DFT results

Crystal, Case, Functional, Remark, Result
free-standing (100) slab of polar orthorhombic (Pca21) Hf₀.₅Zr₀.₅O₂ with 6 cation layers, "polar axis: c, ordering: alternate Hf/Zr planes, surface substitution: O → 2 F, count on each face: 2 per 26 Å² cell", r²SCAN on r²SCAN+rVV10 geometries, not checked against measurements, "surface energy γ (mean of both faces, relative to the crystal and free HF and H2O at 0 K) -1.24 J/m2; energy with respect to the bulk monoclinic (P21/c) phase and isolated HF and H₂O molecules at 0 K -273.5 meV per cation; E(parent bulk) − E(monoclinic P21/c bulk) 54.6 meV per cation; ΔE per O → 2 F exchange vs. the bare slab (HF in, H₂O out, negative if favorable) -2.259 eV; vacuum level step across the film (positive-polarization side minus negative-polarization side) -0.11 eV"
amorphous form of InGaZnO₄, "Ga atom (bonded to 4 O; 3.84 Å from the defect) at an O vacancy holding one H (charge +1; as H on metal; the missing O was bonded to 1 Ga and 2 Zn; nearest metals Zn at 1.8 Å, Zn at 2.6 Å, Ga at 3.5 Å, Zn at 3.6 Å and Zn at 3.6 Å)", r2SCAN, "not checked against measurements; a learned potential made the glass; includes a lasting rearrangement of the glass; without the cell's charged background, about 0.2 eV higher per unit of positive charge; with the core hole its sign may differ", initial-state contribution to the Ga 1s binding energy shift from the average over Ga atoms in the defect-free film -0.23 eV; initial-state ΔBE(Ga 1s) vs. the same atom without the defect -0.20 eV